DFT results

compound & system & functional & remark & log10 of the zero-point-corrected forward rate per second (at 125 °C) & log10 of the zero-point-corrected forward rate per second (at 400 °C) \\
\hline
regular Ga–O bond near the Al$_{2}$O$_{3}$/In$_{0.5}$Ga$_{0.5}$As(110) interface & 0.0 Å into the amorphous Al2O3 from interface 1, the upper (110) face of In0.5Ga0.5As against Al2O3, total charge 0, reaction: Ga-O + H2 → Ga-H + H-O & r2SCAN+rVV10 + transition-state theory with a kT/h prefactor & one path at one site in one model; not checked against measurements & 5.2 & 8.6 \\
oxygen vacancy (V_O) in the vicinity of the Al$_{2}$O$_{3}$/Si(001) interface & 0.5 Å into the amorphous Al2O3 from interface 2, the lower (001) face of Si against Al2O3, total charge +1, reaction: H in the O vacancy → the vacancy + H on a nearby anion & HISS + transition-state theory with a kT/h prefactor & one path at one site in one model; not checked against measurements & -7.8 & 0.9 \\